First-principles data

Formula  Space group  Theory  Result
CaIrAlSi2  I-4m2  DFT-r2SCAN  reflectance (450 nm) 47 %; reflectance (550 nm) 50 %; reflectance (633 nm) 50 %; reflectance (650 nm) 47 %
K2USnTe4  P2/m  r²SCAN+rVV10  electrons per atom (filled shells, K 3p) 6.0; band centre from the valence band top (filled shells, K 3p) -14.15 eV; electrons per atom (filled shells, U 6d) 2.4; electrons per atom (filled shells, U 5f) 2.9; band centre from the valence band top (filled shells, U 5f) -0.69 eV; electrons per atom (filled shells, Sn 5s) 1.9
Y2Al2Ge  Cmcm  DFT-r2SCAN  unscreened plasma energy of free electrons 3.24 eV; least unscreened plasma energy over polarisations 2.07 eV; lowest plasmon 14.46 eV; sunlight absorbed by an opaque piece 50 %; daylight through a 10 nm film 26 %; width of hyperbolic range 0.00 eV
Ba5Bi2O10  Cc  DFT-r2SCAN  electron density of states mass 0.69 m_e; effective density of conduction states at 300 K 1.4e+19 per cm³; distance to the next conduction band 0.19 eV; hole mass 42 m_e; hole density of states mass 20 m_e; effective density of valence states at 300 K 2.3e+21 per cm³